Computed values

With SevenNet-0 (machine-learned potential), we obtain for the (010) surface of AgAl3 in C2/m (8.9 Å film) a surface energy γ of 0.61 J m⁻².

Calculations on Pt3S2Se4 in C2/m with LDA (remark: doubtful: it includes the strain energy of another functional's geometry) yield a formation energy of -0.42 eV atom⁻¹.

Calculations on the (0001) TiW<sub>2</sub> surface in P-3m1, #164 (thickness t = 16.5 Å) with PBEsol yield an average nearest-neighbor distance of 2.638 Å, a vertical distance between the film's topmost and bottommost nuclei of 14.93 Å and a minimum interatomic distance of 2.456 Å.

With r2SCAN, we obtain for PtNiCu<sub>2</sub> in C2/m, #12 (remark: doubtful) an average Fermi velocity of 4.657 10⁵ m/s.